formula; case; theory; remark; E_B(F 1s) (adsorbate-free surface E_vac = 0, calibrated to one experimental line) [eV]
α-cristobalite SiO2(101) with 4.9 single silanols per nm²; "F atom (in F4HO2W; bonded to W; accepting 2 H bonds from O; one of 4 alike) of the adsorbed product of the step O-WF5* + H2O2 → O-WF4(OOH)* + HF (earlier: WF6 binds at O-H and loses F as HF), coverage 0.61 per nm²"; HSE06 ΔSCF on r²SCAN+rVV10 geometries; "its lab check passed, but had no case like this; the product may have lower forms"; 691.41
fluorinated monoclinic HfO2(-111), with 18.3 F per nm²; "surface F atom (bonded to 2 Hf; 3.1 Å below the adsorbate-free surface's top heavy atom) beside intact adsorbed MgCp2, coverage 0.76 per nm²"; HSE06 ΔSCF on r²SCAN+rVV10 geometries; "its lab check passed, but had no case like this; the surface is metastable, as it has a lower form; partly dissociated, with a bond stretched by over 18%; a bond of the surface opens"; 693.45